Formula, Space group, Case, Functional, Result
Pt3ZrTeSe7, P3m1, -1.5% uniaxial strain along [11-20], HSE06+D3(BJ), density of electronic states g(E) within roughly 0.4 eV on either side of the Fermi level 0.101 states/eV per atom
Sc7Ge2Te2, "Imm2, no. 44", "+1.5% uniaxial strain along [001], other dimensions held", DFT (r2SCAN), density of electronic states g(E) within roughly 0.4 eV on either side of the Fermi level 0.881 states/eV per atom; strain energy 1.460 meV per atom; applied uniaxial stress (σ > 0 for tension) 1.627 GPa
Hf8NiCu3, "P4/mmm, no. 123", -, DFT-PBEsol, density of electronic states g(E) within roughly 0.4 eV on either side of the Fermi level 0.612 states/eV per atom
Cu6ZnO8, Fm-3m, -1% uniaxial strain along [111], DFT (LDA), density of electronic states g(E) within roughly 0.4 eV on either side of the Fermi level 0.471 states/eV per atom